Calculated properties

Within LDA, As$_3$SbTe$_6$ (space group P2$_1$/m, #11) is found to have a calculated band gap E$_g$ of 0.3 eV. C$_2$H$_6$N$_{10}$O$_2$ (space group P-1, #2) (under 6 GPa pressure) was studied in DD-RSH-CAM, where its calculated band gap E$_g$ equals 5.5 eV. Within r²SCAN, Ge$_3$V$_5$ (space group P6$_3$/mcm, #193) (biaxially strained by +1.5% in the (0001) plane) (remark: doubtful) is found to have a calculated band gap E$_g$ of 0.0 eV. Experiment gives unstrained Ge3V5 (I4/mcm) a band gap of 0 eV (metallic, no gap). Within r²SCAN, Ca$_2$F$_2$Te (space group P-3m1, #164) (biaxially strained by -0.5% in the (11-20) plane) is found to have a calculated band gap E$_g$ of 1.9 eV.